Computed values

Calculations on tetragonal CrRh2Ir5 (space group I4/mmm, tetragonal) with DFT (r2SCAN) yield a colour CIELAB (L*) of 89, a colour CIELAB (a*) of 0.00, a colour CIELAB (b*) of 1 and a colour CIELAB (C*) of 1.